Simulation summary

Task: estimate the r²SCAN result for HgZnS2 in Pmc21.
Answer: frequency of the strongest IR mode 223 cm⁻¹, IIR of the strongest band 369 km/mol, total IR intensity 1269 km/mol and highest polar LO phonon frequency 332 cm⁻¹

Q: What does r²SCAN give for tetragonal BaZrO3 in I4/mcm?
A: The frequency of the strongest IR mode is 198 cm⁻¹, the IIR of the strongest band is 2161 km/mol, the total IR intensity is 6864 km/mol and the highest polar LO phonon frequency is 691 cm⁻¹.

Q: What does r²SCAN+rVV10 and r²SCAN give for orthorhombic Rb2Te2 in Pbam?
A: The frequency of the strongest IR mode is 93 cm⁻¹, the IIR of the strongest band is 62.6 km/mol, the total IR intensity is 180 km/mol and the highest polar LO phonon frequency is 118 cm⁻¹.

Task: estimate the r²SCAN+rVV10 and r²SCAN result for monoclinic Ga4SnSe7 in Pc.
Answer: frequency of the strongest IR mode 227 cm⁻¹, IIR of the strongest band 276 km/mol, total IR intensity 2265 km/mol and highest polar LO phonon frequency 296 cm⁻¹